Formula	Case	Method	Remark	Switching barrier [meV per formula unit]
beryllium-doped Hf0.5Zr0.5O2 in the polar Pca2_1 phase, Be on 3.12% of cation sites with compensating V_O on 1.56% of O sites	(001) film, equibiaxial strain +2%, one SQS realization (Zr16Hf15BeO63), lowest unconstrained path found for polarization switching in 32 f.u.	r2SCAN+rVV10	not checked against measurements; the path passes a structure below both polar states	15.2